Pt$_2$ZrGa (P6$_3$/mmc) was studied in DFT-r2SCAN, where its CIELAB lightness equals 68, its a* value equals 3, its colour coordinate b* equals -13 and its CIELAB chroma equals 13.
Within DFT-r2SCAN, Hf$_2$NiPt (Amm2) is found to have a CIELAB lightness of 77, an a* value of 3, a colour coordinate b* of 1 and a CIELAB chroma of 3.
ScMg$_2$Pt$_2$ (Pmmn) was studied in DFT-r2SCAN, where its CIELAB lightness equals 82, its a* value equals 0.00, its colour coordinate b* equals 21 and its CIELAB chroma equals 21.
Within DFT-r2SCAN, Nb$_3$V$_4$Sn$_2$ (P$\bar{3}$m1) is found to have a CIELAB lightness of 79, an a* value of -1, a colour coordinate b* of -3 and a CIELAB chroma of 3.
Within DFT-r2SCAN, Ba$_2$Pd$_4$AuGe$_3$ (P$\bar{4}$m2) is found to have a CIELAB lightness of 77, an a* value of -1, a colour coordinate b* of 16 and a CIELAB chroma of 16.
La4SnPSe2 (P2/m) was studied in r2SCAN+rVV10, where its CIELAB lightness equals 61, its a* value equals 0.00, its colour coordinate b* equals -4 and its CIELAB chroma equals 4.
Within DFT-r2SCAN, YPt2Al2 (P4/nmm) is found to have a CIELAB lightness of 81, an a* value of -2, a colour coordinate b* of 14 and a CIELAB chroma of 14.
Within DFT-r2SCAN, Cs2AgF4 (I4/mmm) is found to have a CIELAB lightness of 22, an a* value of 4, a colour coordinate b* of -9 and a CIELAB chroma of 9.
Within r2SCAN+rVV10, MgSb$_2$ (Immm) is found to have a CIELAB lightness of 83, an a* value of 1, a colour coordinate b* of -2 and a CIELAB chroma of 2.
Yb2MnS4 (Fd-3m) was studied in DFT-r2SCAN, where its CIELAB lightness equals 42, its a* value equals 5, its colour coordinate b* equals -13 and its CIELAB chroma equals 14.
Within DFT-r2SCAN, Mg8RuAg2 (Immm) is found to have a CIELAB lightness of 84, an a* value of 0.00, a colour coordinate b* of -1 and a CIELAB chroma of 1.
Within DFT-r2SCAN, LaPd2Au3 (Imm2) is found to have a CIELAB lightness of 80, an a* value of 0.00, a colour coordinate b* of 2 and a CIELAB chroma of 2.
Within DFT-r2SCAN, MoNiRu (P2$_1$/m) is found to have a CIELAB lightness of 84, an a* value of 1, a colour coordinate b* of -1 and a CIELAB chroma of 2.
Within DFT-r2SCAN, Pd$_8$AlSb$_2$ (Immm) is found to have a CIELAB lightness of 81, an a* value of 0.00, a colour coordinate b* of 4 and a CIELAB chroma of 4.
Ti$_2$NiB$_2$ (P4/mbm) was studied in DFT-r2SCAN, where its CIELAB lightness equals 77, its a* value equals -3, its colour coordinate b* equals -1 and its CIELAB chroma equals 4.
Al$_8$Si (I4/mmm) was studied in DFT-r2SCAN, where its CIELAB lightness equals 95, its a* value equals 0.00, its colour coordinate b* equals -1 and its CIELAB chroma equals 1.
Sc$_3$Ir$_4$Sn (R$\bar{3}$m) was studied in DFT-r2SCAN, where its CIELAB lightness equals 74, its a* value equals 0.00, its colour coordinate b* equals 9 and its CIELAB chroma equals 9.
Within DFT-r2SCAN, MgRhAu2 (P4/mmm) is found to have a CIELAB lightness of 80, an a* value of 1, a colour coordinate b* of 4 and a CIELAB chroma of 4.
Ag3Au2Ge (Imma) was studied in DFT-r2SCAN, where its CIELAB lightness equals 84, its a* value equals 0.00, its colour coordinate b* equals 3 and its CIELAB chroma equals 3.
BaYS$_2$ (R$\bar{3}$m) was studied in r2SCAN+rVV10, where its CIELAB lightness equals 37, its a* value equals 54, its colour coordinate b* equals 14 and its CIELAB chroma equals 55.
Within DFT-r2SCAN, Li3Pd3Al2 (R3m) is found to have a CIELAB lightness of 87, an a* value of 3, a colour coordinate b* of 9 and a CIELAB chroma of 10.
CaLaZn$_3$ (Cmcm) was studied in DFT-r2SCAN, where its CIELAB lightness equals 84, its a* value equals 1, its colour coordinate b* equals 5 and its CIELAB chroma equals 5.
Within DFT-r2SCAN, TiRhAu (Cmcm) is found to have a CIELAB lightness of 80, an a* value of 0.00, a colour coordinate b* of 2 and a CIELAB chroma of 2.
Within DFT-r2SCAN, PdGa$_3$Sn (P2$_1$/m) is found to have a CIELAB lightness of 90, an a* value of 0.00, a colour coordinate b* of 0.00 and a CIELAB chroma of 0.00.